First-principles data

4H-SiC (space group P63mc), interstitial W, net spin 1 μB at charge +3 and 0 μB at charge +2; HSE06; ε(3+/2+) − E_v 0.60 eV; E_c − ε(3+/2+) 2.54 eV
tungstenite (tungsten disulfide) (space group P6_3/mmc), C incorporated on the W sublattice; G₀W₀@r2SCAN + r2SCAN+rVV10 relaxation energies (remark: not converged with the cell's size; not checked against measurements); ε(0/-) − E_v 0.65 eV
substitutional P on the S site in a freestanding puckered GeS monolayer; HSE06 (remark: such values missed their lab check); ε(+/0) − E_v 0.32 eV; E_c − ε(+/0) 2.14 eV; ε(+1/0) − E_vac -5.27 eV; ε(0/-) − E_v 1.06 eV; E_c − ε(0/-) 1.40 eV; ε(0/-1) − E_vac -4.53 eV
Ge_Se point defect in suspended monolayer 2H-MoSe2; HSE06 (remark: such values missed their lab check); ε(+/0) − E_v -0.12 eV; E_c − ε(+/0) 2.09 eV; ε(+1/0) − E_vac -5.84 eV; ε(0/-) − E_v 1.00 eV; E_c − ε(0/-) 0.97 eV; ε(0/-1) − E_vac -4.72 eV
HfZrO4 (HZO) (space group P-1), C incorporated on the O sublattice, ordered alloy, Wyckoff position 2i with 1 Hf, 2 Zr and 1 O neighbors at an average distance of 2.20 Å; G₀W₀@r2SCAN + r2SCAN relaxation energies (remark: the host's gap may be too narrow; not converged with the cell's size; not checked against measurements); ε(-/2-) − E_v 3.48 eV
m-hafnium oxide, B incorporated on the O sublattice, Wyckoff position 4e, coordinated by 3 Hf and 1 O at an average distance of 2.19 Å; HSE06 (remark: a charge may not be stable; the host's gap may be too narrow); ε(+/0) − E_v 4.50 eV; E_c − ε(+/0) 1.19 eV; ε(0/-) − E_v 4.53 eV; E_c − ε(0/-) 1.16 eV
monoclinic zirconia, W incorporated on the Zr sublattice, charge-state-specific ground-state geometry; r2SCAN (remark: not checked against measurements); ε(+/0) − E_v 2.88 eV; dε(+1/0)/dP, referenced to the VBM 13 meV/GPa; d(E_C − E_T)/dp, +1/0 level -12 meV/GPa
Ni substitutional at the Hf site of freestanding single-layer 1T-HfS2; HSE06 (remark: the defect holds the carrier little better than the perfect sheet does; such values missed their lab check); ε(2+/+) − E_v -0.33 eV; E_c − ε(2+/+) 2.51 eV; ε(+2/+1) − E_vac -7.38 eV
diamond cubic silicon, substitutional F dopant; DD-RSH-CAM; ε(+/0) − E_v 0.48 eV; E_c − ε(+/0) 0.60 eV; ε(0/-) − E_v 0.81 eV; E_c − ε(0/-) 0.27 eV
C (carbon) (space group Fd-3m), substitutional Cl dopant; r2SCAN with HSE06 band edges (remark: an unsure finite-size correction; the host's gap may be too narrow); ε(2+/+) − E_v 1.49 eV; E_c − ε(2+/+) 3.81 eV
rutile tin dioxide (space group P4_2/mnm), Mo at an interstitial site; DD-RSH-CAM (remark: a lower state may be missing; less sure for a partly filled d or f shell; an unsure finite-size correction; the host's gap may be too wide; the guest may have taken a host atom's site; this method missed its lab check); ε(6+/5+) − E_v 0.90 eV; E_c − ε(6+/5+) 3.24 eV
beta-Si3N4 (space group P63/m), H on N's site, on the 2c site with 3 Si neighbours at a mean 1.73 Å; r2SCAN with HSE06 band edges (remark: the host's gap may be too narrow); ε(2+/0) − E_v 2.11 eV; E_c − ε(2+/0) 3.66 eV; ε(0/2-) − E_v 4.46 eV; E_c − ε(0/2-) 1.31 eV
InGaZnO4 (IGZO) (space group P2/m), Zn-vacancy pair (Zn_Ga–Va_O), cation-ordered phase, lowest-total-energy configuration at each defect charge; r2SCAN (remark: one charge would lose its carrier to a band; not checked against measurements); ε(+/-) − E_v 1.97 eV; dε(+1/-1)/dP, referenced to the VBM -28 meV/GPa; d(E_C − E_T)/dp, +1/-1 level 48 meV/GPa
corundum (alumina), Mn at an interstitial site; r2SCAN with HSE06 band edges (remark: a lower state may be missing; less sure for a partly filled d or f shell; an unsure finite-size correction; the host's gap may be too narrow); ε(4+/3+) − E_v 1.27 eV; E_c − ε(4+/3+) 6.84 eV; ε(3+/2+) − E_v 3.14 eV; E_c − ε(3+/2+) 4.97 eV
Fe_S point defect in suspended monolayer 2H-MoS2; dielectric-dependent range-separated hybrid r2SCAN (remark: such values missed their lab check); ε(+/0) − E_v 1.13 eV; E_c − ε(+/0) 1.62 eV; ε(+1/0) − E_vac -5.52 eV; ε(0/-) − E_v 2.14 eV; E_c − ε(0/-) 0.62 eV; ε(0/-1) − E_vac -4.52 eV
wurtzite GaN (space group P63mc), Ru on Ga's site; r2SCAN with HSE06 band edges + a polaron self-interaction correction (remark: less sure for a partly filled d or f shell; the host's gap may be too narrow); ε(+/0) − E_v 2.36 eV; E_c − ε(+/0) 0.86 eV
GeSi3 (space group P-4m2), Au on Si's site, an ordered alloy, on the 2g site with 2 Si + 2 Ge neighbours at a mean 2.38 Å; r2SCAN with HSE06 band edges (remark: spin-orbit coupling matters here, and is left out; less sure for a partly filled d or f shell; this method missed its lab check); ε(+/0) − E_v 0.28 eV; E_c − ε(+/0) 0.64 eV; ε(0/-) − E_v 0.65 eV; E_c − ε(0/-) 0.27 eV
diamond-cubic Ge (space group Fd-3m), interstitial Na; r2SCAN with HSE06 band edges + a hydrogenic model with r2SCAN's band mass (remark: an unsure finite-size correction; a lower state may be missing; spin-orbit coupling matters here, and is left out; too shallow, from the light mass at Γ; this method missed its lab check); ε(+/0) − E_v 0.76 eV; E_c − ε(+/0) 0.00 eV
quartz (silica) (space group P3_221), As-H pair (As_Si–H_i), total magnetization (μB): 0 for q = 0, 1 for q = -1; r2SCAN (remark: it has rearranged away from the named sites; one charge is never the lowest (negative U); this method missed its lab check); ε(0/-) − E_v 6.14 eV; E_c − ε(0/-) 0.46 eV
wurtzite aluminum nitride, B-Li pair (B_Al–Li_Al), charge-state-specific ground-state geometry; r2SCAN (remark: not checked against measurements); ε(0/-) − E_v 0.75 eV; dε(0/-1)/dP, referenced to the VBM 1 meV/GPa; d(E_C − E_T)/dp, 0/-1 level 41 meV/GPa
Sb atom adsorbed on the surface of a freestanding 1T-SnS2 monolayer; rev-vdW-DF2 (remark: a carrier spreads over the cell; such values missed their lab check); ε(0/-) − E_v 1.75 eV; E_c − ε(0/-) -0.27 eV; ε(0/-1) − E_vac -5.19 eV
zincblende gallium phosphide, Sn incorporated on the P sublattice; DD-RSH-CAM (remark: this method missed its lab check); ε(+/0) − E_v 0.37 eV; E_c − ε(+/0) 1.95 eV; ε(0/-) − E_v 0.81 eV; E_c − ε(0/-) 1.50 eV [experiment: GaP (F-43m): defect level below the conduction band 0.072 eV (for Sn, donor); GaP (zincblende, F-43m): defect level below the conduction band 65 meV (for Sn, donor)]
c-boron nitride, O-H pair (O_N–H_i), charge-state-specific ground-state geometry; r2SCAN (remark: the pair may not be bound; not checked against measurements); ε(2+/0) − E_v 1.92 eV; dε(+2/0)/dP, referenced to the VBM -2 meV/GPa; d(E_C − E_T)/dp, +2/0 level 5 meV/GPa
beta-Ga2O3 (space group C2/m), interstitial N, in its lowest form at each charge; HSE06 (remark: not checked against measurements); ε(0/-) − E_v 2.74 eV; dε(0/-1)/dP, referenced to the VBM -11 meV/GPa; d(E_C − E_T)/dp, 0/-1 level 57 meV/GPa